First-principles data

| formula | symmetry | case | functional | result |
|---|---|---|---|---|
| rhombohedral Hf3VSc3N8 | R-3m | - | MACE-MPA-0 (machine-learned potential) | Voigt–Reuss–Hill shear modulus 145.7 GPa; Hill Young's modulus EH 355.8 GPa; c11 429.3 GPa; c12 120.8 GPa; c13 110.1 GPa; c33 378.4 GPa |
| tetragonal Ga2AgPSe2 | I-4m2 | (001)-plane biaxial strain: +1%, cell clamped out of plane | HSEsol | theoretical minimum direct band gap 1.101 eV |